Computed values

When V₃W [Immm] is calculated with DFT (r2SCAN), the wavelength at the reflectance minimum is 420 nm and the dip reflectivity R_dip is 52 %.
We ran r²SCAN+rVV10 on RbKTcCl₆ [P3̄1c] and found that its Curie-Weiss temperature θCW is -8.0 K.
We ran DFT (r2SCAN) on La₄Ir₂Pd [C2/m] and found that its ρλ along the worst axis is 21.8 ×10⁻¹⁶ Ω m².
When C₂₀H₂₈MgNa₂O₂₆ [C2/m] is calculated with r²SCAN+rVV10 shifted to the HSE06 gap, the static refractive index n(0) is 1.68, the optical permittivity ε_opt is 2.83, the optical constant n at 589 nm is 1.73, the Δn (long-wavelength limit) is 0.334, the birefringence Δn at 589 nm is 0.375 and the Abbe number (νd) is 19.